formula; system; method; remark; result
slab model of the orthorhombic Pca21 HfO2 (101) surface (free-standing, 8 cation layers); polar axis c, bare; one-shot HSE06 on r²SCAN+rVV10 orbitals and geometries; "this method missed its lab check; it may have no barrier to the lower form; only metastable; the k-mesh can miss a band edge"; "ionisation energy (from the bulk band edge, polarization's positive face) 6.22 eV; ionisation energy (from the bulk band edge, polarization's negative face) 8.85 eV"
a free-standing (110) film of 2 cation layers cut from non-polar orthorhombic (Pbcn) ZrO2; indexed on a 5.0 × 5.6 × 5.2 Å cell, bare, held to its symmetry; r²SCAN+rVV10; "not checked against measurements; the Pbcn crystal isn't quite a minimum; keeps its phase only while its symmetry is held; the k-mesh can miss a band edge"; "ionisation energy (mean of both faces) 6.69 eV; electron affinity (mean of both faces) 2.15 eV; calculated band gap (counting any surface states) 4.54 eV"